Simulation summary

crystal; symmetry; system; theory; result
NiYZn₁₁; P1̄; neutral Ni_{Zn} (next to 1 Ni, 2 Y and 9 Zn), 26-atom supercell, elemental reference states; DFT (r2SCAN); formation energy -0.05 eV
Pb₂S₃SeSn₂ (110) surface; P4mm; slab thickness = 11.7 Å; DFT-PBEsol; surface energy 0.18 J/m²
Au₃In₄; C2/m; -; r2SCAN+D3(BJ); density of states within about 0.4 eV of the Fermi level 0.353 states/eV per atom
ScSiSm (100) surface; I4/mmm; slab thickness = 8.5 Å; DFT-PBEsol; "mean distance to the nearest neighbour 2.825 Å; distance between the film's outermost nuclei 7.065 Å; shortest distance between two atoms 2.664 Å"
FeGe₂Nb; P4/nmm; vanadium-on-niobium substitution, 1 in every 8 substituted; DFT-PBEsol; substitution energy 0.69 eV
Ru2NiCuAl4; Pmmm; -; vdW-DF; density of states within about 0.4 eV of the Fermi level 0.297 states/eV per atom
AlIn₃Sb₄; Pm; neutral In_{Al}, supercell size: 32 atoms; hybrid DFT (HSE06); "theoretical widest gap near the Fermi level 0.642 eV; theoretical gap between filled and empty levels 0.642 eV"
B₂GaV₅; I4/mcm; neutral Hᵢ, supercell size: 32 atoms; r2SCAN+SOC; density of states within about 0.4 eV of the Fermi level 0.523 states/eV per atom